Within r²SCAN, γ-Au5Zn8 (I-43m) is found to have a formation enthalpy of -0.18 eV per atom.

The (112) facet of Mg4Hg3Sn (P4/mmm) was studied in r²SCAN, where its E_vac − EF equals 3.95 eV.

NdNiB5O10 (P21/c) was studied in r²SCAN (remark: 4f moments left out; the magnetic order is undecided), where its net magnetic moment μ equals 0.12 μB per atom.

Pt3CuAs8 (R-3) was studied in r2SCAN+rVV10, where its density equals 9.68 g/cm^3, its formation energy with respect to competing phases equals 48 meV atom⁻¹, its energy of cohesion equals 4.32 eV per atom and its N(EF) equals 0.31 per eV per atom.